{"formula": "Hf3SSe3Te2", "sg": "Cm, monoclinic", "case": "uniaxial [010] strain of -1.5%", "xc": "LDA", "density of states within about 0.2 eV of the Fermi energy [states/eV per atom]": 0.130}
{"formula": "Ni2CoFeMn2", "sg": "P3m1, trigonal", "case": "under +4.5% shear between [11-20] and [1-100]", "xc": "LDA", "density of states within about 0.2 eV of the Fermi energy [states/eV per atom]": 1.577, "spin polarisation in the vicinity of the Fermi level [%]": -21.70, "maximum local spin moment [μ_B]": 2.969}
{"formula": "Pd5In", "sg": "C2/m", "case": "on the lattice of Pd5Ag", "xc": "r²SCAN+SOC", "density of states within about 0.2 eV of the Fermi energy [states/eV per atom]": 0.749}
{"formula": "Ni2Co3Ba", "sg": "P6/mmm, hexagonal", "xc": "r²SCAN", "density of states within about 0.2 eV of the Fermi energy [states/eV per atom]": 0.931, "spin polarisation in the vicinity of the Fermi level [%]": -73.71, "c11 [GPa]": 24.45, "c12 [GPa]": 113.6, "c13 [GPa]": 104.7, "c33 [GPa]": 170.8}
{"formula": "Cr3Sr2O5", "sg": "Cmmm, orthorhombic", "xc": "LDA", "density of states within about 0.2 eV of the Fermi energy [states/eV per atom]": 0.711, "spin polarisation in the vicinity of the Fermi level [%]": 69.33, "maximum local spin moment [μ_B]": 3.348}
{"formula": "MnNb5", "sg": "P4/mmm, tetragonal", "case": "uniaxial [100] strain of +1%", "xc": "optB88-vdW", "density of states within about 0.2 eV of the Fermi energy [states/eV per atom]": 0.971}
{"formula": "Cr2VTiN4", "sg": "Pmm2, orthorhombic", "xc": "mBEEF", "density of states within about 0.2 eV of the Fermi energy [states/eV per atom]": 0.520, "spin polarisation in the vicinity of the Fermi level [%]": 36.06, "maximum local spin moment [μ_B]": 2.699}
{"formula": "Cr2Mo2C3", "sg": "C2/m, monoclinic", "case": "uniaxial [010] strain of -0.75%", "xc": "OFR2", "density of states within about 0.2 eV of the Fermi energy [states/eV per atom]": 0.679}